DFT results

Cr1 Sn2 (I4/mmm, no. 139) | optB88-vdW | K<sub>0</sub> 98 GPa
Ni2 Ru1 W1 (I-4m2, no. 119) | TASK | DOS near E<sub>F</sub> (about ±0.2 eV) 0.744 states/eV per atom | avg. Fermi velocity v<sub>F</sub> 3.207 10⁵ m/s